Relaxed structures from a DFT study of Sb on P's site at the In core of the 30° Shockley partial in InP (F-43m)

They can include metastable forms and reference structures, such as a clean host or a free molecule. Learned potentials proposed many of the starting structures, and made any amorphous part.

The defect in the dipole's cell (In288P287Sb, charge +3, net moment 1 μB), relaxed in r2SCAN:
576
Lattice="22.3452 -20.4671 0.9988 21.172 20.4671 -0.9253 0 0 16.707" pbc="T T T"
P 13.017 9.759 -0.385
In 15.439 10.617 -0.272
In 29.907 10.646 -0.335
P 15.469 13.188 -0.255
P 17.895 6.386 -0.22
P 25.14 6.378 -0.181
In 20.311 7.227 -0.183
In 27.534 7.242 -0.24
P 20.285 9.782 -0.206
P 27.511 9.788 -0.25
In 22.696 10.629 -0.199
P 22.701 13.184 -0.167
In 17.897 14.031 -0.177
In 25.106 14.037 -0.2
P 22.807 2.966 -0.092
In 17.967 3.834 -0.146
In 25.199 3.828 -0.114
P 17.988 16.595 -0.075
P 25.134 16.59 -0.121
In 20.412 17.467 -0.062
In 15.862 0.438 0.04
P 13.524 -0.482 0.141
P 20.543 -0.432 0.054
In 22.943 0.416 0.05
P 25.554 -3.844 0.223
In 20.699 -2.983 0.178
In 13.55 -3.035 0.291
In 27.961 -3.005 0.273
P 30.523 -7.246 0.405
P 32.968 -3.767 0.428
In 11.177 -6.562 0.48
In 32.94 -6.37 0.5
P 11.228 -4.051 0.491
P 8.74 -7.284 0.62
In 6.351 -3.009 0.735
In 35.423 -3.016 0.812
P 6.392 -0.447 0.869
In 4.061 0.466 0.985
P 35.715 -0.444 1.147
P 42.938 -0.437 1.087
In 40.551 0.436 1.146
P 4.409 2.999 1.237
In 6.864 3.826 1.301
P 6.923 6.383 1.421
In 35.99 3.952 1.471
P 35.981 6.477 1.539
P 9.976 -0.64 1.629
In 33.551 0.678 1.6
In 9.362 7.189 1.622
P 11.895 2.914 1.72
P 33.571 3.159 1.702
In 31.145 7.292 1.719
P 31.137 9.829 1.736
In 11.797 10.643 1.674
P 14.25 6.369 1.775
P 28.757 6.417 1.848
P 16.657 9.782 1.827
In 26.306 10.636 1.845
In 14.306 3.813 1.852
In 28.778 3.876 1.908
P 21.523 6.377 1.913
In 16.67 7.222 1.858
In 23.928 7.229 1.905
P 23.904 9.781 1.887
In 19.077 10.626 1.882
P 19.097 13.186 1.913
P 26.306 13.187 1.874
In 21.513 14.04 1.93
P 19.183 2.974 1.963
P 26.414 2.972 1.982
In 21.589 3.824 1.984
P 21.579 16.599 2.021
In 23.99 17.468 1.994
P 24.185 -0.442 2.14
P 31.391 -0.433 2.132
In 12.246 0.405 2.145
In 19.348 0.426 2.146
In 26.574 0.424 2.125
In 21.953 -16.613 2.234
P 16.951 -0.43 2.19
P 19.534 -17.476 2.274
P 22.01 -14.057 2.325
In 24.431 -13.209 2.336
In 21.996 -6.391 2.343
P 21.92 -3.837 2.274
In 17.101 -2.981 2.3
In 24.325 -2.995 2.292
In 17.226 -13.166 2.381
P 17.207 -10.623 2.417
P 24.449 -10.65 2.371
In 19.619 -9.783 2.37
In 26.87 -9.812 2.42
P 19.585 -7.232 2.357
P 26.86 -7.246 2.394
In 14.754 -6.399 2.443
P 14.708 -3.847 2.406
P 29.243 -3.834 2.38
In 29.281 -6.408 2.474
In 9.965 -3.102 2.473
In 31.67 -3.004 2.458
P 31.728 -10.699 2.569
In 12.376 -9.806 2.56
P 12.358 -7.263 2.605
P 34.164 -7.239 2.613
In 7.535 -6.436 2.716
In 36.598 -6.424 2.821
P 7.564 -3.887 2.772
In 7.826 0.426 2.798
P 36.655 -3.846 2.905
In 39.105 -3.014 2.997
P 2.967 -0.44 3.091
In 0.583 0.437 3.143
P 39.298 -0.448 3.207
In 36.949 0.485 3.27
P 8.138 2.925 3.373
P 37.11 3.023 3.543
In 10.596 3.715 3.747
P 10.587 6.3 3.732
In 34.783 7.288 3.652
In 32.32 3.958 3.81
P 32.365 6.479 3.799
In 13.004 7.197 3.841
P 13.01 9.775 3.78
In 29.925 10.662 3.834
In 27.538 7.261 3.936
P 27.522 9.807 3.926
In 15.433 10.625 3.903
P 15.458 13.197 3.921
P 15.531 2.961 3.975
P 29.989 3.009 3.999
In 17.953 3.814 4.036
P 17.89 6.371 3.958
P 25.147 6.385 3.993
In 20.306 7.22 3.995
P 20.29 9.777 3.971
In 22.701 10.632 3.978
P 22.719 13.191 4.008
In 17.887 14.034 3.998
In 25.127 14.052 3.976
P 22.811 2.971 4.081
In 25.2 3.835 4.061
P 17.948 16.599 4.085
P 25.201 16.612 4.052
In 20.376 17.46 4.109
P 27.781 -0.455 4.236
P 20.587 -0.437 4.221
In 15.664 0.418 4.241
In 22.974 0.422 4.214
In 30.129 0.476 4.19
P 23.133 -17.475 4.321
In 25.559 -16.614 4.331
In 18.361 -16.596 4.374
P 25.629 -14.059 4.428
In 20.814 -13.195 4.419
P 23.21 -7.24 4.438
In 18.378 -6.392 4.448
P 18.312 -3.841 4.382
P 25.564 -3.845 4.391
In 20.708 -2.989 4.354
In 27.979 -3.012 4.44
P 13.224 -0.439 4.369
P 18.397 -14.045 4.46
In 28.056 -13.22 4.5
P 28.088 -10.656 4.52
P 20.817 -10.64 4.457
In 16.005 -9.789 4.518
In 23.234 -9.798 4.455
P 15.975 -7.244 4.514
In 25.627 -6.406 4.47
In 13.477 -2.987 4.473
P 13.601 -10.648 4.614
In 30.516 -9.822 4.638
P 30.525 -7.242 4.581
P 32.979 -3.778 4.574
In 11.114 -6.353 4.666
In 32.948 -6.378 4.68
P 11.059 -3.766 4.685
P 8.736 -7.258 4.794
In 6.443 -3.001 4.901
In 35.426 -3.018 4.995
P 6.736 -0.442 4.99
In 4.293 0.426 5.125
P 35.69 -0.44 5.334
P 42.861 -0.444 5.266
In 40.482 0.438 5.326
P 4.448 2.979 5.401
In 6.889 3.809 5.458
P 6.934 6.372 5.583
In 35.987 3.943 5.662
P 35.979 6.471 5.732
In 9.367 7.189 5.79
In 11.798 10.645 5.849
In 33.533 0.676 5.863
P 11.845 2.879 5.926
P 33.564 3.159 5.894
P 14.237 6.345 5.946
In 31.14 7.296 5.901
P 31.135 9.832 5.91
In 14.277 3.781 6.036
P 28.752 6.417 6.019
In 16.659 7.209 6.031
P 16.653 9.773 5.995
In 26.305 10.63 6.023
P 19.19 2.973 6.138
In 28.769 3.877 6.08
P 21.526 6.376 6.089
In 23.93 7.226 6.082
P 23.902 9.778 6.064
In 19.074 10.621 6.053
P 19.099 13.182 6.078
P 26.3 13.179 6.057
In 21.515 14.039 6.098
In 23.997 17.476 6.144
P 26.406 2.97 6.156
In 21.595 3.823 6.16
P 21.587 16.599 6.17
P 16.972 -0.439 6.288
P 24.165 -0.445 6.322
P 31.366 -0.443 6.306
In 19.363 0.425 6.281
In 26.548 0.421 6.304
In 21.938 -16.61 6.413
P 19.517 -17.477 6.453
P 22.002 -14.056 6.502
In 24.421 -13.202 6.513
P 24.444 -10.645 6.547
P 19.582 -7.233 6.541
In 21.993 -6.394 6.523
P 14.709 -3.856 6.533
P 21.915 -3.84 6.453
In 17.1 -2.988 6.458
In 24.319 -2.999 6.457
In 17.222 -13.168 6.563
P 17.205 -10.624 6.603
In 19.617 -9.785 6.551
In 26.868 -9.812 6.601
P 26.858 -7.248 6.571
In 14.759 -6.406 6.601
P 29.236 -3.839 6.554
In 31.665 -3.013 6.595
In 12.107 0.397 6.565
P 31.729 -10.699 6.743
In 12.375 -9.81 6.694
P 12.36 -7.27 6.693
In 29.279 -6.412 6.65
P 34.163 -7.238 6.796
In 7.529 -6.45 6.903
In 9.931 -3.102 6.914
In 36.594 -6.415 7.004
P 7.533 -3.907 6.993
P 36.643 -3.836 7.098
In 39.096 -3.011 7.177
P 2.996 -0.428 7.175
In 7.683 0.441 7.223
In 0.604 0.437 7.252
P 39.27 -0.446 7.404
In 36.909 0.48 7.492
P 8.093 2.958 7.575
P 9.934 -0.631 7.739
P 37.102 3.019 7.733
In 34.77 7.319 7.835
In 10.563 3.73 7.942
P 10.577 6.309 7.909
P 13.019 9.757 7.941
In 32.325 3.954 8.011
P 32.361 6.483 7.979
In 13.003 7.186 8.011
In 29.908 10.644 8.01
P 15.559 2.97 8.148
P 17.896 6.385 8.132
In 27.535 7.239 8.12
P 20.285 9.782 8.148
P 27.512 9.786 8.104
In 15.438 10.621 8.073
P 15.47 13.191 8.089
P 29.979 3.033 8.167
In 17.968 3.833 8.208
In 25.2 3.825 8.244
P 25.141 6.376 8.173
In 20.311 7.226 8.171
In 22.696 10.628 8.155
P 22.701 13.184 8.185
In 17.899 14.031 8.166
In 25.106 14.037 8.153
P 17.995 16.595 8.231
P 25.134 16.59 8.23
In 30.103 0.508 8.338
P 22.807 2.965 8.262
In 20.416 17.468 8.271
P 27.763 -0.451 8.4
P 20.543 -0.433 8.405
In 15.863 0.438 8.395
In 22.943 0.414 8.397
P 23.141 -17.477 8.483
In 25.569 -16.618 8.488
In 20.699 -2.984 8.531
P 13.525 -0.482 8.495
In 18.35 -16.6 8.556
P 25.632 -14.062 8.593
P 18.396 -14.049 8.639
In 20.811 -13.198 8.599
P 20.817 -10.645 8.634
In 23.232 -9.802 8.634
P 23.209 -7.246 8.615
In 18.367 -6.384 8.627
In 25.625 -6.411 8.647
P 25.54 -3.852 8.558
P 18.295 -3.831 8.562
In 13.55 -3.035 8.646
In 27.941 -3.009 8.596
In 28.063 -13.235 8.667
P 28.089 -10.667 8.695
In 15.992 -9.777 8.697
P 15.957 -7.228 8.696
P 32.972 -3.767 8.712
P 13.577 -10.607 8.793
In 30.517 -9.832 8.815
P 30.524 -7.25 8.756
In 11.177 -6.563 8.834
P 11.229 -4.051 8.846
In 32.94 -6.367 8.859
P 8.741 -7.286 8.97
In 6.352 -3.01 9.086
In 35.418 -2.969 9.189
P 6.392 -0.448 9.218
In 4.06 0.464 9.333
P 42.941 -0.438 9.422
In 40.553 0.434 9.474
P 35.631 -0.406 9.553
P 4.408 2.996 9.588
In 6.863 3.821 9.654
In 35.96 3.941 9.845
P 6.921 6.376 9.773
P 35.979 6.471 9.899
P 9.975 -0.64 9.983
In 9.361 7.18 9.974
In 11.808 10.609 10.01
P 11.894 2.914 10.072
P 33.548 3.163 10.085
P 14.248 6.371 10.123
In 31.134 7.311 10.074
P 31.133 9.845 10.088
In 14.305 3.814 10.203
P 28.757 6.405 10.202
In 16.669 7.222 10.209
P 16.655 9.782 10.174
P 23.904 9.78 10.241
In 19.074 10.628 10.233
In 26.307 10.635 10.2
P 26.305 13.186 10.228
P 19.185 2.974 10.318
P 26.415 2.97 10.338
In 21.592 3.823 10.34
In 28.789 3.858 10.284
P 21.524 6.376 10.268
In 23.93 7.227 10.261
P 19.095 13.189 10.261
In 21.511 14.042 10.28
In 23.986 17.467 10.343
P 31.271 -0.388 10.442
P 21.574 16.601 10.363
P 16.955 -0.428 10.545
P 24.17 -0.447 10.492
In 12.245 0.404 10.498
In 19.354 0.426 10.501
In 26.552 0.421 10.477
In 33.539 0.682 10.499
P 19.533 -17.479 10.621
In 21.95 -16.615 10.582
P 21.922 -3.839 10.625
In 24.329 -2.999 10.641
In 31.536 -2.924 10.62
P 22.008 -14.06 10.677
In 17.22 -13.168 10.738
In 24.427 -13.214 10.688
P 24.442 -10.655 10.723
In 19.618 -9.784 10.724
P 26.852 -7.257 10.747
P 19.584 -7.233 10.71
In 21.995 -6.393 10.697
P 29.171 -3.855 10.704
In 17.104 -2.979 10.655
P 17.206 -10.624 10.771
In 26.863 -9.82 10.773
In 14.755 -6.396 10.797
In 29.275 -6.426 10.823
P 14.711 -3.844 10.761
In 9.964 -3.103 10.827
P 31.728 -10.71 10.922
In 12.376 -9.801 10.916
P 34.184 -7.285 10.943
P 12.359 -7.259 10.959
In 7.534 -6.437 11.067
P 7.562 -3.888 11.125
In 36.606 -6.425 11.172
P 36.724 -3.85 11.225
In 7.822 0.423 11.151
In 39.161 -3.021 11.323
P 2.969 -0.441 11.438
In 0.584 0.435 11.485
P 39.37 -0.461 11.551
In 37.022 0.448 11.595
P 8.136 2.921 11.727
P 37.125 3.002 11.885
In 34.78 7.297 12.007
In 10.594 3.711 12.1
P 10.585 6.295 12.086
P 13.009 9.764 12.135
In 32.342 4.018 12.18
P 32.352 6.53 12.158
In 13.004 7.189 12.195
In 29.922 10.668 12.189
P 15.529 2.965 12.329
P 17.888 6.373 12.311
P 25.15 6.382 12.349
In 20.304 7.222 12.349
In 27.543 7.254 12.292
P 20.286 9.781 12.324
P 27.523 9.802 12.28
In 15.432 10.616 12.254
In 22.698 10.634 12.331
P 15.466 13.186 12.268
In 25.124 14.054 12.329
P 22.814 2.969 12.438
P 30.018 2.996 12.359
In 17.952 3.816 12.39
In 25.206 3.83 12.42
P 22.715 13.194 12.361
In 17.892 14.033 12.352
P 17.962 16.596 12.439
P 25.192 16.613 12.406
In 20.386 17.457 12.463
P 27.735 -0.457 12.597
P 20.589 -0.437 12.579
In 15.665 0.422 12.595
In 22.978 0.421 12.576
In 30.087 0.439 12.569
P 23.13 -17.478 12.669
In 18.358 -16.596 12.721
In 25.555 -16.622 12.682
P 25.558 -3.85 12.747
P 18.319 -3.838 12.736
In 20.717 -2.988 12.709
P 13.226 -0.437 12.723
P 25.622 -14.067 12.781
P 18.402 -14.045 12.811
In 20.816 -13.195 12.772
P 20.817 -10.641 12.81
In 23.233 -9.799 12.809
P 23.208 -7.242 12.793
In 18.381 -6.389 12.802
In 25.626 -6.41 12.825
In 13.477 -2.985 12.827
In 27.97 -3.006 12.799
In 28.048 -13.235 12.853
P 28.072 -10.675 12.874
In 16.008 -9.784 12.872
P 30.501 -7.285 12.934
P 15.978 -7.239 12.868
Sb 33.007 -3.738 12.877
P 13.605 -10.639 12.969
In 30.498 -9.855 12.991
In 32.95 -6.532 13.032
In 11.114 -6.35 13.02
P 11.059 -3.764 13.038
P 8.734 -7.253 13.149
In 6.437 -3.003 13.255
P 6.731 -0.444 13.345
In 35.649 -2.947 13.359
In 4.287 0.423 13.48
P 42.892 -0.449 13.62
P 35.837 -0.405 13.708
In 40.522 0.44 13.676
In 33.556 0.658 13.694
P 4.444 2.976 13.755
In 6.886 3.804 13.813
P 6.931 6.366 13.937
In 35.981 3.931 13.99
P 35.986 6.464 14.077
In 9.364 7.181 14.146
P 33.578 3.129 14.215
In 11.804 10.613 14.219
P 11.843 2.88 14.28
P 14.234 6.348 14.306
In 31.132 7.316 14.263
P 31.132 9.849 14.269
In 14.276 3.784 14.392
In 28.789 3.864 14.425
P 21.525 6.377 14.442
P 28.755 6.41 14.376
In 16.657 7.209 14.386
In 23.93 7.227 14.434
P 16.651 9.773 14.352
P 23.901 9.779 14.417
In 19.071 10.622 14.409
In 26.304 10.631 14.375
P 19.096 13.184 14.438
P 26.299 13.18 14.41
P 19.19 2.975 14.491
P 26.417 2.97 14.516
In 21.595 3.824 14.513
In 21.513 14.041 14.455
P 21.58 16.601 14.536
In 23.991 17.476 14.504
P 16.973 -0.437 14.642
In 19.364 0.426 14.637
P 24.168 -0.445 14.689
P 31.433 -0.365 14.656
In 26.551 0.421 14.68
P 19.526 -17.474 14.8
In 21.943 -16.609 14.764
P 21.924 -3.838 14.811
In 17.102 -2.987 14.811
In 24.331 -2.998 14.821
P 22.006 -14.055 14.855
In 17.225 -13.168 14.912
In 24.423 -13.201 14.867
P 24.445 -10.644 14.901
In 19.62 -9.783 14.904
P 19.584 -7.232 14.895
P 26.862 -7.245 14.924
In 21.995 -6.393 14.878
P 14.711 -3.853 14.886
P 29.214 -3.832 14.927
In 12.106 0.398 14.918
P 17.208 -10.623 14.956
In 12.376 -9.806 15.048
In 26.867 -9.809 14.954
P 12.361 -7.266 15.047
In 14.761 -6.403 14.954
In 29.286 -6.406 15.005
P 31.728 -10.709 15.098
In 31.597 -2.905 15.075
P 34.177 -7.281 15.17
In 7.528 -6.45 15.259
P 7.53 -3.906 15.347
In 9.928 -3.101 15.267
In 36.606 -6.439 15.351
P 36.715 -3.865 15.476
P 2.997 -0.429 15.536
In 39.146 -3.014 15.554
In 0.605 0.437 15.618
In 7.68 0.44 15.578
P 39.332 -0.449 15.761
In 36.991 0.508 15.823
P 8.091 2.957 15.93
P 9.933 -0.63 16.092
P 37.123 3.038 16.073
In 34.776 7.317 16.173
In 10.562 3.73 16.298
In 32.344 3.948 16.307
P 10.577 6.309 16.267
P 32.369 6.478 16.323
In 13.002 7.187 16.377
P 15.558 2.97 16.502
P 29.998 3.036 16.533
In 30.158 0.506 16.704
P 23.141 -17.476 16.839
In 25.569 -16.618 16.843
P 27.809 -0.445 16.767
In 18.37 -16.591 16.905
P 25.633 -14.061 16.948
P 18.296 -3.83 16.915
P 18.404 -14.042 16.99
In 20.818 -13.193 16.952
In 28.064 -13.233 17.02
P 28.09 -10.664 17.048
P 20.822 -10.64 16.988
In 15.994 -9.778 17.048
In 23.237 -9.797 16.989
P 15.958 -7.228 17.049
P 23.215 -7.24 16.97
In 18.367 -6.383 16.98
In 25.631 -6.404 17
P 13.579 -10.608 17.144
In 30.517 -9.829 17.166
